DFT results

Q: What does revTPSS give for a neutral O vacancy in CuO (space group P42/mmc) (under +1.5% of biaxial strain in the (001) plane, 32-atom cell)?
A: The DOS near E_F (about ±0.4 eV) is 0.559 states/eV per atom.

Task: estimate the DFT-r2SCAN result for ordered GaTa0.25Nb0.75O4 (space group C2, #5).
Answer: CBM effective mass 1.11 m₀

Task: estimate the DFT-r2SCAN result for the neutral Zr vacancy in MoZr2B6 (space group P6/mmm, #191) (27-atom host supercell, chemical potentials taken from the elemental phases).
Answer: energy of formation 3.58 eV

Task: estimate the r2SCAN+SOC result for Ti2VTa2C5 (space group Cm).
Answer: computed E_g 0.00 eV

Q: What does DFT-PBEsol give for S replacing Cl in ordered Ba2AsCl0.5I0.5 (space group P2/m, #10) (on 1 of 4 sublattice sites)?
A: The net spin magnetization integrated over the cell is 0.999 μB and the maximum site-projected spin moment is 0.238 μB.

Task: estimate the DFT-HSE06 result for a (1 0 0)-oriented surface of PtIrYSi2 (space group P4/nmm, #129) (film 6.1 angstroms in thickness).
Answer: DOS near E_F (about ±0.2 eV) 0.634 states/eV per atom

Task: estimate the r2SCAN+rVV10 result for Ti replacing Zr in ZrScBa2O6 (space group Fm-3m, #225) (on 1 of 4 sublattice sites).
Answer: substitution energy 0.55 eV

Q: What does SevenNet-0 (machine-learned potential) give for Cd replacing Nb in L12 Ru3Nb (on 1 of 8 sublattice sites)?
A: The substitution energy is 2.05 eV.

Task: estimate the HSE12s result for the neutral Ta vacancy in Mn3Ta2Ge (space group P6_3/mmc, #194) (supercell size: 36 atoms).
Answer: DOS near E_F (about ±0.4 eV) 0.621 states/eV per atom, spin polarization ratio near the Fermi energy 10.63 %, net spin magnetization integrated over the cell 62.71 μB and maximum site-projected spin moment 3.970 μB

Q: What does DFT-r2SCAN give for a (010) thin film of VMoW2O8 (≈10-Å-thick layer with the outermost O substituted by S, indices in the ordered crystal's lattice basis) (remark: doubtful)?
A: The DOS near E_F (about ±0.2 eV) is 0.370 states/eV per atom, the spin polarization ratio near the Fermi energy is -0.35 % and the maximum site-projected spin moment is 1.477 μB.

Q: What does DFT-r2SCAN give for Zr replacing vanadium in WVNb2 (space group P4/mmm, #123) (on 1 of 8 sublattice sites) (remark: not the ground state; doubtful)?
A: The lattice parameter a is 4.548 Å, the c-axis lattice parameter is 3.202 Å, the mean distance between the dopant and its 8 nearest neighbours is 2.855 Å and the change in average atomic volume is 1.412 %.

Task: estimate the DFT-r2SCAN result for Ga3PAs2 (space group C2/m, #12).
Answer: DOS near E_F (about ±0.4 eV) 0.453 states/eV per atom, modulus of rigidity (Hill average) 32.80 GPa, Young's modulus E in the Hill approximation 87.35 GPa, ν_H 0.332, longitudinal sound speed in the polycrystalline material 4.686 km s⁻¹ and speed of sound (shear waves, polycrystal) 2.351 km s⁻¹

Q: What does DFT-PBEsol give for the neutral Ta vacancy (next to 8 Ta) in ordered TiTa2.5Nb0.5 (space group I4/mmm, #139) (32-atom host supercell, chemical potentials taken from the elemental phases)?
A: The energy of formation is 2.66 eV.

Q: What does DFT-PBEsol give for Cu replacing Fe in alpha-FeBiO3 (on 1 of 8 sublattice sites)?
A: The net spin magnetization integrated over the cell is 3 μB and the maximum site-projected spin moment is 3.513 μB.

Task: estimate the DFT-HSE06 result for the (110) surface of NbAlC (space group P4/nmm) (6.6 Å film).
Answer: electron work function 3.86 eV

Task: estimate the DFT-PBEsol result for a (100) film of HfRhSi (about 13 Å thick, with Zr for the outermost Hf).
Answer: electron work function 2.83 eV

Q: What does PET-OMat-S (machine-learned potential) give for a (1 0 1)-oriented surface of Cu2SiSe4 (space group I-42m, #121) (film 18.9 angstroms in thickness)?
A: The surface energy is 0.24 J/m^2.

Task: estimate the r2SCAN+rVV10 result for a (0 0 1)-oriented surface of CoZr2Ge (space group P2_1/m, #11) (film 13.7 angstroms in thickness).
Answer: DOS near E_F (about ±0.2 eV) 0.801 states/eV per atom

Task: estimate the DFT-HSE06 result for Se replacing O (site 2 of 3) in VSrP2O8 (space group C2/m, #12) (on 1 of 24 sublattice sites).
Answer: computed highest occupied to lowest unoccupied eigenvalue gap 1.747 eV, net spin magnetization integrated over the cell 3 μB and maximum site-projected spin moment 0.861 μB

Q: What does DFT-HSE06 give for rocksaline MoMgN2?
A: The computed widest gap in the density of states around E_F is 1.218 eV and the computed highest occupied to lowest unoccupied eigenvalue gap is 1.218 eV.

Q: What does DFT (LDA) give for A15 Mo3Si (space group Pm-3n)?
A: The computed E_g is 0.00 eV.
Measurements on it find a band gap of 0 eV (a metal, no gap).

Task: estimate the PET-OMat-S (machine-learned potential) result for InMgZnNb3 (space group I4/mmm, #139).
Answer: formation energy per atom 0.01 eV/atom

Q: What does DFT-HSE06 give for a neutral Ge antisite on the Ti site (14-fold site) in IrTi6Ge2 (space group P-62m, #189) (supercell size: 27 atoms)?
A: The DOS near E_F (about ±0.4 eV) is 0.644 states/eV per atom.

Task: estimate the mBEEF result for a neutral N interstitial in FeCa6N5 (space group P6_3/mcm, #193) (supercell size: 24 atoms).
Answer: DOS near E_F (about ±0.4 eV) 0.203 states/eV per atom, spin polarization ratio near the Fermi energy 71.18 %, net spin magnetization integrated over the cell 5 μB and maximum site-projected spin moment 2.064 μB